Computed values

When K2Fe4Cm2O11 in Cmmm is calculated with r2SCAN+U, the average Bader volume of K is 16.1 Å3, the average Bader volume of Fe is 7.8 Å3, the Bader basin volume averaged over Cm sites is 15.7 Å3 and the average Bader volume of O is 12.3 Å3.
We ran DFT-r2SCAN on CuFe2Pd6 in Fmmm and found that its average Bader volume of Fe is 10.2 Å3, its average Bader volume of Pd is 15.9 Å3 and its average Bader volume of Cu is 11.0 Å3.
We ran DFT-r2SCAN on Cs3F8HgK3 in R-3m and found that its average Bader volume of Cs is 34.0 Å3, its average Bader volume of K is 20.1 Å3, its average Bader volume of Hg is 18.9 Å3 and its average Bader volume of F is 17.3 Å3.
We ran r2SCAN+rVV10 on C11H14N2O5 in P-1 and found that its average Bader volume of C is 8.3 Å3, its average Bader volume of H is 5.8 Å3, its average Bader volume of O is 15.4 Å3 and its average Bader volume of N is 9.2 Å3.
We ran DFT-r2SCAN on HfTi2AgN in P4/mmm and found that its average Bader volume of Hf is 14.4 Å3, its average Bader volume of Ti is 11.5 Å3, its average Bader volume of Ag is 26.3 Å3 and its average Bader volume of N is 11.9 Å3.
When ZnSeO3 in C2/m is calculated with r2SCAN+rVV10, the average Bader volume of Zn is 8.3 Å3, the average Bader volume of Se is 16.8 Å3 and the average Bader volume of O is 14.0 Å3.
When Sc6Ni18Ge11 in Immm is calculated with DFT-r2SCAN, the average Bader volume of Sc is 10.3 Å3, the average Bader volume of Ni is 12.9 Å3 and the average Bader volume of Ge is 15.1 Å3.
We ran DFT-r2SCAN on Ba3CaTc2N6 in P-3m1 and found that its average Bader volume of Ba is 26.8 Å3, its average Bader volume of Ca is 12.0 Å3, its average Bader volume of Tc is 21.7 Å3 and its average Bader volume of N is 18.2 Å3.
We ran r2SCAN+rVV10 on C10H6Br2Cl4CuN2 in C2/c and found that its average Bader volume of Cu is 12.2 Å3, its average Bader volume of C is 10.0 Å3, its average Bader volume of N is 12.2 Å3, its average Bader volume of H is 5.9 Å3, its average Bader volume of Br is 35.3 Å3 and its average Bader volume of Cl is 30.7 Å3.
We ran DFT-r2SCAN on Co3Fe3Si2 in Pmmm and found that its average Bader volume of Fe is 10.2 Å3, its average Bader volume of Co is 11.2 Å3 and its average Bader volume of Si is 11.6 Å3.
We ran DFT-r2SCAN on As6Ca10O24Se in P-3 and found that its average Bader volume of Ca is 12.4 Å3, its average Bader volume of As is 7.5 Å3, its average Bader volume of O is 15.2 Å3 and its average Bader volume of Se is 40.3 Å3.
When CPY4 in C2/c is calculated with r2SCAN+rVV10, the average Bader volume of Y is 24.1 Å3, the average Bader volume of C is 21.9 Å3 and the average Bader volume of P is 32.2 Å3.
We ran DFT-r2SCAN on Rb2Pd4U6S17 in P4/mnc and found that its average Bader volume of Rb is 27.5 Å3, its average Bader volume of Pd is 18.7 Å3, its average Bader volume of U is 18.8 Å3 and its average Bader volume of S is 26.1 Å3.
We ran DFT-r2SCAN on Ba2HO3Sc in P4/nmm and found that its average Bader volume of Ba is 25.4 Å3, its average Bader volume of Sc is 8.7 Å3, its average Bader volume of O is 14.8 Å3 and its average Bader volume of H is 15.6 Å3.
We ran r2SCAN+rVV10 on Tl2TaCl4F2 in C2/m and found that its average Bader volume of Tl is 29.0 Å3, its average Bader volume of Ta is 11.5 Å3, its average Bader volume of Cl is 28.2 Å3 and its average Bader volume of F is 16.2 Å3.
When La6SnAs4 in Cmcm is calculated with r2SCAN+rVV10, the average Bader volume of La is 25.9 Å3, the average Bader volume of Sn is 49.2 Å3 and the average Bader volume of As is 35.7 Å3.
We ran DFT-r2SCAN on Nb6MnGa2 in P-62m and found that its average Bader volume of Nb is 16.5 Å3, its average Bader volume of Mn is 15.7 Å3 and its average Bader volume of Ga is 18.0 Å3.
When beryllium selenide (BeSe) in P42/mnm is calculated with DFT-r2SCAN, the average Bader volume of Be is 2.3 Å3 and the average Bader volume of Se is 33.7 Å3.
When TlAg2SnCl8 in P-1 is calculated with r2SCAN+rVV10, the average Bader volume of Tl is 25.9 Å3, the average Bader volume of Ag is 20.2 Å3, the average Bader volume of Sn is 12.7 Å3 and the average Bader volume of Cl is 28.8 Å3.
We ran DFT-r2SCAN on Li4P3 in Pnma and found that its average Bader volume of Li is 3.7 Å3 and its average Bader volume of P is 31.7 Å3.
When Au2BaF8 in I422 is calculated with DFT-r2SCAN, the average Bader volume of Ba is 24.9 Å3, the average Bader volume of Au is 17.6 Å3 and the average Bader volume of F is 15.9 Å3.
When C6H16Cl2GeN8 in C2/c is calculated with r2SCAN+rVV10, the average Bader volume of Ge is 8.1 Å3, the average Bader volume of C is 8.3 Å3, the average Bader volume of N is 12.3 Å3, the average Bader volume of H is 5.8 Å3 and the average Bader volume of Cl is 29.6 Å3.
When AsGeO6Tl in P312 is calculated with DFT-r2SCAN, the average Bader volume of Tl is 15.3 Å3, the average Bader volume of Ge is 6.0 Å3, the average Bader volume of As is 5.8 Å3 and the average Bader volume of O is 12.1 Å3.
We ran DFT-r2SCAN on B4Ir3Y in P63/m and found that its average Bader volume of Y is 11.7 Å3, its average Bader volume of Ir is 16.6 Å3 and its average Bader volume of B is 7.3 Å3.